DFT results

BaLaAlHfO6 (F-43m), (100) surface / r2SCAN (remark: may be polar) / surface energy: 1.38 J/m²
Hf5MnSb3 (P63/mcm), interstitial O / r2SCAN / binding energy of one added O atom: 4.07 eV / volume that one added O atom takes up: 10.1 Å³ / change of the cell's net moment with one O atom added: 0.79 μB
copper(I) dicyanamide (Cmcm) / r2SCAN+rVV10 / formation energy: 0.32 eV per atom
Si5O(PO4)6 (R-3) / r2SCAN+rVV10 / formation energy: -2.64 eV per atom